First-principles data

crystal, case, theory, average in-plane Young's modulus of the sheet [N/m]
Ge2NBr, 2D sheet, GGA-PBE, 53.80
HgZnBr4, sheet, GGA-PBEsol, 21.57
Ge, 2D sheet, SevenNet-l3i5 (machine-learned potential), 34.45
HfS2, 2D sheet, r²SCAN, 85.70
Bi2Se3, sheet, SevenNet-l3i5 (machine-learned potential), 21.76
Ga3P2N, 2D sheet, PET-OMAD-S (machine-learned potential), 74.02
ReSSe, 2D sheet, MACE-MPA-0 (machine-learned potential), 33.85
BP, 2D sheet, PET-OMat-S (machine-learned potential), 128.4